{"compound": "ordered Ge0.125Si0.875", "space_group": "Amm2", "method": "HSE06", "calculated band gap [eV]": 1.06}
{"compound": "Sc2ZnO4", "space_group": "R3m", "system": "under an applied pressure of 4 GPa", "method": "RS-DDH", "calculated band gap [eV]": 5.18}